DFT results

formula  space group  theory  birefringence at 589 nm, if that lies below the direct gap  refractive index at 589 nm, if that lies below the direct gap
Nb2O5  P41212  r2SCAN with independent particles and HSE06's gap, at 589 nm  0.071  2.23
CdAs2O6  P-31m  r2SCAN with independent particles and HSE06's gap, at 589 nm  0.053  1.93
Na2ZnS2  Ibam  r2SCAN+rVV10 with independent particles and HSE06's gap, at 589 nm  0.097  2.12
AlInO4Si  Pna2_1  r2SCAN with independent particles and HSE06's gap, at 589 nm  0.290  2.01
indium tin bromide (InSn2Br5)  I4/mcm  r2SCAN+rVV10 with independent particles and HSE06's gap, at 589 nm  0.137  2.65
Sr2AlNbO6  Fm-3m  r2SCAN with independent particles and HSE06's gap, at 589 nm  0.000  2.09
gallium antimonate  P2_1/c  r2SCAN+rVV10 with independent particles and HSE06's gap, at 589 nm  0.088  1.97
B6InK5O12  C2  r2SCAN with independent particles and HSE06's gap, at 589 nm  0.097  1.67
cesium tin tribromide  Cmcm  r2SCAN+rVV10 with independent particles and HSE06's gap, at 589 nm  0.510  2.36
barium mercury oxide (BaHgO2)  R-3m  r2SCAN with independent particles and HSE06's gap, at 589 nm  0.331  1.93
BrCl4Cs  C2/m  r2SCAN+rVV10 with independent particles and HSE06's gap, at 589 nm  0.784  2.04
barium titanium oxide (Ba3Ti2O7)  I4/mmm  r2SCAN with independent particles and HSE06's gap, at 589 nm  0.043  2.26